We ran HSE06 on scheelite-type potassium tetraoxotechnetate(VII) and found that its calculated min. direct gap is 4.72 eV. When orthorhombic Ca2InGaO5 [Ima2, orthorhombic] is calculated with HSE06, the calculated min. direct gap is 3.11 eV. When K5Pt2Au(HSO3)2(SO3)2Cl4 [P1] is calculated with r²SCAN, the calculated min. direct gap is 2.80 eV. We ran r²SCAN+rVV10 on arsenopyrite-type RuSbTe [P2_1/c, monoclinic] and found that its calculated min. direct gap is 1.11 eV. Measurements on RuSbTe (P21/c) find a band gap of 0.5 eV (thermal gap, from data above 500 K, resistivity vs temperature). When ZnInAlSnN4 [Pc] is calculated with HSE06, the calculated min. direct gap is 2.11 eV. When trigonal BaSnGe [P3m1, trigonal] is calculated with HSE06, the calculated min. direct gap is 0.14 eV. When monoclinic Be3SiO [C2/c, monoclinic] is calculated with HSE06, the calculated min. direct gap is 0.11 eV. When cubic BaPbGaTaO6 [F-43m, cubic] is calculated with r²SCAN, the calculated min. direct gap is 4.27 eV.